Simulation summary

HfO2 on Si(001) with an interfacial SiO2 layer, O atom (bonded to 1 Si at 1.61 Å and 1 Hf at 2.01 Å with an angle of 141°; 0.1 Å into the amorphous SiO2 from the SiO2/HfO2 interface nearest the channel's lower face) in a stack | hybrid DFT (HSE06) (remark: one small model of the interface) | IAO atomic charge of oxygen in the electronic ground state -0.88 e